Simulation summary

When a neutral potassium vacancy (site 1 of 2) in Nb2TaK3O9 [Amm2] (30-atom cell) is calculated with GGA-PBEsol, the mean outward shift of the defect site's first shell of neighbours is 0.026 Å and the largest shift of a host atom is 0.040 Å.

We ran PET-MAD-S 1.6 (machine-learned potential) on SiGe [Pm] and found that its formation energy is 0.01 eV/atom.

We ran PBE+D3(BJ) on an ultrathin sheet of Pt3SSe5 [R3] (1 layer) (remark: doubtful) and found that its electron affinity is 4.43 eV.

When a neutral S vacancy (site 3 of 4) in V2S2SeTe [P3m1] (36-atom cell) is calculated with PBE+D3(BJ), the mean outward shift of the defect site's first shell of neighbours is 0.961 Å and the largest shift of a host atom is 2.443 Å.